Computed values

r2SCAN predicts that rhombohedral YRh₄Sn₃ (R3̄m) has a ⟨q_Bader⟩(Y) of 1.72 e, a ⟨q_Bader⟩(Rh) of -0.83 e and a ⟨q_Bader⟩(Sn) of 0.53 e.
r2SCAN predicts that orthorhombic Sc₄AuC₂ (Cmcm) has a Fermi-level density of states g(E_F) in the presence of SOC of 0.47 per eV per atom.
r2SCAN gives monoclinic ScPd₂Al₂ (C2/m) a V_zz(Sc) of 6.03 ×10²¹ V/m², an EFG asymmetry parameter η at the Sc site of 0.14, an absolute value of eQV_zz/h at the scandium nucleus of 32.1 MHz, a highest nuclear quadrupole resonance frequency of scandium of 6.87 MHz, a V_zz(Pd) of -3.42 ×10²¹ V/m² and an EFG asymmetry parameter η at the Pd site of 0.87.
r2SCAN predicts that Ca6Ni2Au (Immm) has a real part of the dielectric function at 633 nm of -7.0 and a dielectric loss factor ε″ at 633 nm wavelength of 10.